Simulation summary

compound & space group & case & functional & remark & result \\
\hline
amorphous InGaZnO4 film surface with an areal OH density of 6.9/nm² & - & reaction OH* + aniline → NHPh* + H2O, supercell area 1.16 nm², p_gas = 10 Pa & transition-state theory on optB88-vdW//r²SCAN+rVV10 & r2SCAN+rVV10 missed its lab check on sticking probabilities; one patch of a glass that a learned potential made; the slab has a lower form & Arrhenius activation energy Ea with the adsorbed state as initial state, T = 250 °C 0.58 eV; log10 of the forward rate constant from the adsorbed state (s⁻¹) at 250 °C 7.7; decadic logarithm of the reverse reaction rate constant, k in s⁻¹, at 250 °C 11.9; log10 of the reactive sticking coefficient at 250 °C -4.0 \\
Si(100)-(2×1) with H-Si-Si-H surface dimers (one H per dimer atom) & - & reaction Si-H* + HfCp(NMe2)3 → Si-Hf(C5H5)(NMe2)2* + HNMe2 (HfCp(NMe2)3 = (cyclopentadienyl)tris(dimethylamido)hafnium), 1.18 nm² periodic slab model & ωB97M-V//r²SCAN+rVV10 & not checked against measurements & energy of the adsorbed products relative to the separated reactants -0.79 eV; overall energy change of reaction from isolated reactants to isolated products -0.28 eV; product desorption energy 0.51 eV \\
Al & Fm-3m & B interstitial (B_i) & LAK + defect scattering theory & - & dilute-limit defect resistivity per at.% 3.54 μΩ cm per at.% \\
bare molybdenum(110) & - & reaction Hf(NMe2)4 → Hf(NMe2)3* + NMe2* (Hf(NMe2)4 = tetrakis(dimethylamido)hafnium) at a full inhibitor layer of butanal (bound by butanal → C4H7O* + ½ H2; 5.9 per nm²), less one molecule per cell,, 1.54 nm² periodic slab model & rev-vdW-DF2//r²SCAN+rVV10 & not checked against measurements; from a constrained structure, not a true saddle & transition-state energy referenced to the reactants at infinite separation 4.54 eV; activation barrier from the adsorbed state 5.17 eV; shift of the transition-state energy by the inhibitor, inhibited less uninhibited surface, each at its best site 7.28 eV \\
Ge-I & - & Mn interstitial (Mn_i), most stable configuration of each charge state & DD-r²SCAN & - & charge-state transition level (+1/+2) referenced to the VBM 0.35 eV; pressure dependence of the (+2/+1) level above EV, d(ET − EV)/dP -25 meV/GPa; shift per unit pressure of the (+2/+1) trap depth measured from the conduction band edge, EC − ET 73 meV/GPa \\
gas-phase reaction Sc(Me-amd)3 → Sc(Me-amd)2 + Me-amd & - & Me-amd: N,N'-dimethylacetamidinato & PBE0-D3(BJ) & - & shortest Sc–N bond distance to the departing ligand in the reactant 2.183 Å; longest Sc-N(leaving ligand) distance in the reactant geometry 2.194 Å; sum of Wiberg-Mayer bond orders to the leaving ligand 0.85; Σq_Bader over the atoms of the leaving ligand, reactant state -0.70 e; electronic bond dissociation energy without fragment relaxation 501 kJ/mol \\
SiClN(C(CH3)(NCH3))(CH3) adsorbed on Ni/Si-terminated NiSi(010) (axes b < a < c) & - & - & RPBE//rev-vdW-DF2 & the same calculation in rev-vdW-DF2 missed its lab check; some starts fell apart, so it may be short-lived & E_f vs. CH4(g), NH3(g), SiH4(g), HCl(g) and H2(g) 3.76 eV \\
bare copper(111) & - & reaction Zr(NMe2)4 → C8H23N4Zr* + H* (by C-H scission; Zr(NMe2)4 = tetrakis(dimethylamido)zirconium), 0.88 nm² periodic slab model & RPBE//r²SCAN+rVV10 & not checked against measurements & ΔEr for forming the adsorbed products from the non-interacting reactants, with the surface annealed 1.88 eV \\
wurtzite AlN doped with 41.7% Sc on the cation sites & - & (0001) film, biaxial strain ε = 0%, one quasi-random cation arrangement in an Al28Sc20N48 cell & LDA & not checked against measurements & longitudinal bulk acoustic wave velocity along the c axis, open circuit 7.99 km/s \\
monoclinic Ga2O3 & - & Sr at the Ga position (Sr_Ga), most stable configuration of each charge state & DD-r²SCAN & not checked against measurements & P_min (q = -1, EF at VBM), lowest principal value of the elastic dipole tensor Pij (P > 0 for expansion) 18.4 eV; second-largest principal value of the elastic dipole tensor Pij at q = -1 with the Fermi level at the valence band edge (positive sign for expansion) 20.7 eV; highest elastic dipole principal value for the defect with charge -1, Fermi level at the top of the valence band (expansion positive) 26.6 eV \\
methylated amorphous SiO2 with 2.8 × 10¹⁴ Si-CH3/cm² and 1.4 × 10¹⁴ OH/cm² (SiOCH model) & - & chlorotrimethylsilane adsorbed, 1.45 nm² periodic slab model & rev-vdW-DF2//r²SCAN+rVV10 & not checked against measurements; one patch of a glass that a learned potential made; the slab may have a lower form & E_ads of the molecule (negative = bound) -0.58 eV \\
Rh adatom on free-standing graphene with a divacancy & - & - & rev-vdW-DF2 on r²SCAN+rVV10 geometries & not checked against measurements; leaving the opening costs more & ΔE‡ for passage through the sheet, relative to the landing site 0.71 eV \\
gaseous SiI(NMe2)2⁻ & - & singlet, anion of: bis(dimethylamido)iodosilicon & ωB97X-D3(BJ) & - & Hirshfeld charge of the silicon atom 0.06 e; Hirshfeld charge of the iodine atom -0.51 e; charge per NMe2 ligand (Hirshfeld) -0.28 e \\
w-CoO(0001) with a bridging OH density of 5.7 × 10¹⁴ cm⁻² (Co native oxide model) & - & reaction O-H* + Ru(EtCp)2 → O-Ru(EtCp)* + EtCpH (Ru(EtCp)2 = bis(ethylcyclopentadienyl)ruthenium) at a full inhibitor layer of acetylacetone (enol) (bound by Hacac + OH* → C5H7O2* + H2O; 2.8 per nm²), less one molecule per cell,, supercell area 1.40 nm², p_gas = 10 Pa & transition-state theory on rev-vdW-DF2//r²SCAN+rVV10 & not checked against measurements; an unconfirmed saddle; other bonds change too; this method nearly closes the oxide's gap; with estimated vibrations & log10 of the forward rate constant from the adsorbed state (s⁻¹) at 250 °C -11.9 \\
wurtzite GaN doped with 4.17% Y on the cation sites & - & stress-free, Ga46Y2N48 SQS supercell, one configuration & r²SCAN+rVV10 & - & average Bader charge of Ga 1.66 e; average Bader charge of Y 2.00 e; average Bader charge of N -1.68 e \\
gaseous SbH(vinyl) & - & name: hydrido(vinyl)antimony & ωB97M-V//ωB97X-D3(BJ) & not checked against measurements & adiabatic ionization energy (AIE) 7.78 eV \\